Simulation summary

[PBEsol] CZTS (Pmn21), at 12 GPa: optical transition energy (median) = 4.647 eV
[LAK] anatase titanium dioxide (I41/amd): optical transition energy (median) = 5.963 eV
[r2SCAN] CaMgGe (P-62m): optical transition energy (median) = 2.344 eV
[HSE06+BSE] Ni2In-type CaH2 (P63/mmc), started as Cmcm: optical transition energy (median) = 4.607 eV
[LDA] O8PbSn3 (Pm), -1% biaxial strain in the (001) plane: optical transition energy (median) = 6.583 eV
[PBEsol] Zr4Au4AlGa3 (P-43m), +2% uniaxial strain along [001]: optical transition energy (median) = 2.377 eV, strain energy = 2.600 meV atom⁻¹, uniaxial stress (tension positive) = 2.086 GPa
[rev-vdW-DF2] F2O3Te2 (P-1), +2.4% uniaxial strain along [100]: optical transition energy (median) = 6.328 eV, strain energy = 0.556 meV atom⁻¹, uniaxial stress (tension positive) = 0.776 GPa
[BEEF-vdW] HSeY (P-6m2): optical transition energy (median) = 4.941 eV
[r2SCAN] Cu2GeS4Sr (I-42m), on the lattice of CaCu2GeS4: optical transition energy (median) = 5.479 eV
[MGGAC] SSe7Sn3Ti (Pm), -1.6% biaxial strain in the (001) plane (remark: doubtful: so small a gap may close between the k-points): optical transition energy (median) = 4.393 eV
[PBEsol] red lead (Pbam): optical transition energy (median) = 5.036 eV
[r2SCAN] alpha-magnesium sesquicarbide, at 3 GPa: optical transition energy (median) = 5.166 eV
[HSE06] Cd2MgWO6 (P21/c), on the lattice of Ca2MgWO6: optical transition energy (median) = 7.447 eV
[LDA] silane (C2/c): optical transition energy (median) = 8.087 eV, harmonic mean of the directional hole effective masses = 1.494 m_e
[SCAN] germanium diselenide (P41212), +4.5% shear strain between [100] and [001]: optical transition energy (median) = 4.667 eV
[PBEsol] CdSnO3 (R-3c), +2% biaxial strain in the (0001) plane: optical transition energy (median) = 6.551 eV, ⟨σ∥⟩ (tension positive) = 6.519 GPa